According to r2SCAN, the Mg–P complex (Mg_{Si}–P_{C}) in 4H-SiC (lowest-energy structure taken separately for each charge) (remark: not checked against measurements) has a relaxation volume for q = -1, EF at the VBM of 18.2 Å^3, a V_rel (q = -1, EF = CBM) of 17.8 Å^3, a biaxial strain coefficient of the formation energy ((001) plane, tensile strain positive) in charge state -1, Fermi energy at the valence-band maximum of -522 meV/% and a ∂E_form/∂ε for [100] uniaxial loading with free lateral relaxation, tensile strain positive, charge -1, Fermi energy at the VBM of -209 meV/%.